Calculated properties

Task: estimate the optB88-vdW//rev-vdW-DF2 result for cyclo[CH2CH2CHCHCH2CHCHCH] adsorbed on the Al-terminated (001) surface of θ-CuAl2 (remark: the same calculation in rev-vdW-DF2 missed its lab check).
Answer: reaction energy of formation from gaseous CH4 and gaseous H2 6.99 eV

Q: What does RPBE//r²SCAN+rVV10 give for the etch step *IrBr2 + *Br → IrBr3(g) (the Ir is an adatom, and takes Br from the terrace) on Ir(111) with 1.0 Br per nm² on its terrace (1.02 nm² cell) (remark: not checked against measurements; a higher saddle may lie on the way; the open-shell product is less sure)?
A: The Ea,overall (largest rise from any state to a later one, incl. desorption) is 2.90 eV.

Task: estimate the ωB97M-V//r²SCAN+rVV10 result for the reaction In(NMe2)2* + F* → In vacancy + InF(NMe2)2(g) at a top In atom (originally bonded to 6 F) on (01-12) facet of InF3 (1.17 nm² cell) (remark: not checked against measurements).
Answer: desorption energy of the etching product 4.80 eV

Task: estimate the HSE06 result for N occupying the oxygen site in a-In2O3 (mean over sites) (remark: a learned potential made the glass; not checked against measurements, and a related check on crystals missed; the RPA puts such levels lower in energy).
Answer: (+/-) defect level below the bottom of the conduction band 0.29 eV